First-principles data

crystal  space group  case  theory  remark  result  expt.
Mo3S5Se3V  P3m1, trigonal  Va_{Se} (q = 0) (site 2 of 3), 36-atom supercell  PBEsol+DMFT  -  maximum long-time d-shell magnetic moment in the paramagnetic phase 0.519 μ_B; maximum instantaneous local moment of a d shell 1.840 μ_B  -
A7 Sb  -  Zr_{Sb}, on 1 of 54 sublattice sites  DFT-PBEsol  -  energy of substitution 0.33 eV  -
theta-TaN  P-6m2  (11-20) surface, 8.8 Å film  optB88-vdW  doubtful: it includes the strain energy of another functional's geometry  surface energy 3.45 J/m^2  -
Rh2Sn2Sr  Cmme, orthorhombic  -  r²SCAN+SOC  -  average DOS within approximately ±0.4 eV of the Fermi level 0.553 states/eV per atom  -
Cu5La4Y  P4/mmm, tetragonal  (110)-oriented surface, film thickness 10.0 Å  BLYP  -  average DOS within approximately ±0.2 eV of the Fermi level 1.077 states/eV per atom  -
Mg3SnZn2  P4/mmm, tetragonal  (110)-oriented surface, film thickness 4.7 Å  DFT-PBEsol  doubtful  average DOS within approximately ±0.2 eV of the Fermi level 0.305 states/eV per atom  -
Ga2NP  -  film, in (110) orientation,, ≈9-Å-thick layer, indices in the ordered crystal's lattice basis  DFT-HSE06  -  computed VBM–CBM gap 2.29 eV  -
FIrS  P3m1, trigonal  atomically thin sheet, N = 2 layers  HISS  -  computed VBM–CBM gap 2.78 eV  -
Ga2IrPdSr  P4/nmm, tetragonal  (100)-oriented surface, film thickness 4.3 Å  DFT-PBEsol  -  surface energy 1.00 J/m^2  -
Pb3CdS4  Imm2  (100) surface, 4.1 Å film  SG4  -  electron affinity χ 2.70 eV  -
Ba3Mn2O9W  P-3m1, trigonal  Li_{i} (q = 0), 30-atom supercell  BEEF-vdW  doubtful: the moment doesn't fit the electron count, so bands are partly filled on this k-mesh  computed HOMO-LUMO energy gap ΔEHL 0.000 eV  -
AgGaP2S2Se4  C2, monoclinic  -  rev-vdW-DF2  -  optical transition energy (median) 4.050 eV; ΔH_mix relative to AgGaP2S6 (C2) and AgGaP2Se6 (C2) 2.779 meV atom⁻¹  -
HfO8Ti2W  P-4m2, tetragonal  N_{O} (next to 1 Ti and 2 W), doped with 12.5% nitrogen  DFT-r2SCAN  -  average DOS within approximately ±0.4 eV of the Fermi level 0.387 states/eV per atom  -
MgGa2Al2  I4/mmm  -  HSE12s  doubtful  average DOS within approximately ±0.4 eV of the Fermi level 0.242 states/eV per atom  -
β-Cu4Ti  -  (100)-oriented surface, film thickness 6.7 Å  DFT-r2SCAN  -  average DOS within approximately ±0.4 eV of the Fermi level 0.616 states/eV per atom  -
Al6CuTa  P4/mmm, tetragonal  V_{Cu} (q = 0), 32-atom supercell  DFT-r2SCAN  -  avg. 1NN radial relaxation around the defect (+ outward, − inward) -0.016 Å; maximum host-atom displacement 0.031 Å  -
Bi4Ta2O11  P-1  -  optB88-vdW  doubtful: it includes the strain energy of another functional's geometry  E_form -2.16 eV per atom  -
β-MgMoO4  C2/m  -  DFT (LDA)  doubtful: it includes the strain energy of another functional's geometry  E_form -2.62 eV per atom  formation enthalpy = -329.9 kcal/mol, or -2.384 eV/atom (298 K)
CaMnP2Rh  I-4m2, tetragonal  -  PET-OMat-S (machine-learned potential)  -  volume per atom 15.6 Å3/atom  -
Ca3Ni6Pd2Pt  C2/m, monoclinic  Co_{Ni}, on 1 of 18 sublattice sites  DFT-PBEsol  doubtful: it relaxed to a cell whose proportions differ from the given one's by over 8%  energy of substitution 0.49 eV  -
ClH2LiO  Pmma, orthorhombic  -  DSH  -  computed largest gap near EF 8.981 eV; computed HOMO-LUMO energy gap ΔEHL 8.981 eV  -
wurtzstannite Cu2S4SnZn  -  Cl_{S} (site 3 of 3), on 1 of 16 sublattice sites  DFT-r2SCAN  -  cell length a 7.706 Å; b lattice parameter 6.624 Å; lattice parameter c 6.311 Å; average nearest-neighbor distance at the 4-coordinate dopant site 2.595 Å; atomic volume change ΔΩ/Ω0 1.535 %  -
As2Zr3  Pnma, orthorhombic  (001)-oriented surface, film thickness 10.1 Å  DFT (LDA)  -  average DOS within approximately ±0.2 eV of the Fermi level 0.819 states/eV per atom  -
Cd3Mg3S2Se4  Cm, monoclinic  Sb_{Se} (site 2 of 4), on 1 of 12 sublattice sites  r²SCAN+D3(BJ)  -  net spin magnetization integrated over the cell 1 μ_B; largest local spin magnetic moment μ_spin 0.312 μ_B  -